First-principles data

Within Meep, on r²SCAN, Bi2 K1 O6 Sr1 (I4̄2m) is found to have a wire-grid polarizer extinction ratio at 248 nm of 15.0 dB and a WGP transmittance at 248 nm of 53 %.
Within Meep, on r²SCAN, O4 Rh1 Sr2 (I4/mmm) is found to have a wire-grid polarizer extinction ratio at 248 nm of 20.0 dB and a WGP transmittance at 248 nm of 54 %.
Within Meep, on r²SCAN+U with the gap of HSE06, Cu1 O6 V2 (P1̄) is found to have a wire-grid polarizer extinction ratio at 248 nm of 22.4 dB and a WGP transmittance at 248 nm of 46 %.
Within an index that was given by hand, B1 Mn6 Si2 (P6̄2m) (gap: HSE06, wavelength: 248, period: 100, width: 30, height: 150) (remark: with an index that was given by hand) is found to have a wire-grid polarizer extinction ratio at 248 nm of 24.6 dB, a WGP transmittance at 248 nm of 46 %, a Re(ñ) of the film at 248 nm of 1.66 and a film k at 248 nm of 2.29.
Within Meep, on r²SCAN with the gap of HSE06, Ca3 Sn1 Te4 (P4/mmm) is found to have a wire-grid polarizer extinction ratio at 248 nm of 29.0 dB and a WGP transmittance at 248 nm of 44 %.
Within Meep, on r²SCAN, CrTi2Te4 (C2/m) is found to have a wire-grid polarizer extinction ratio at 248 nm of 29.6 dB and a WGP transmittance at 248 nm of 44 %.
Within Meep, on r²SCAN+U with the gap of HSE06, orthorhombic CrVO₄ is found to have a wire-grid polarizer extinction ratio at 248 nm of 12.5 dB and a WGP transmittance at 248 nm of 64 %.
Within Meep, on r²SCAN, Ga1 O4 Ru1 (Cmmm) is found to have a wire-grid polarizer extinction ratio at 248 nm of 25.4 dB and a WGP transmittance at 248 nm of 49 %.
Cu2 La2 Tl1 (Cmmm) (gap: HSE06, wavelength: 248, period: 100, width: 30, height: 150) was studied in Meep, on PBEsol, where its wire-grid polarizer extinction ratio at 248 nm equals 20.6 dB and its WGP transmittance at 248 nm equals 45 %.
Within Meep, on r²SCAN with the gap of HSE06, O8 Sn3 Ti1 (Immm) is found to have a wire-grid polarizer extinction ratio at 248 nm of 10.3 dB and a WGP transmittance at 248 nm of 67 %.
Ti5Ga3O (P63/mcm) (gap: HSE06, wavelength: 248, period: 100, width: 30, height: 150) was studied in Meep, on PBEsol, where its wire-grid polarizer extinction ratio at 248 nm equals 30.0 dB and its WGP transmittance at 248 nm equals 44 %.
Within Meep, on r²SCAN, γ-Nb₄N₃ (I4/mmm) is found to have a wire-grid polarizer extinction ratio at 248 nm of 28.4 dB and a WGP transmittance at 248 nm of 45 %.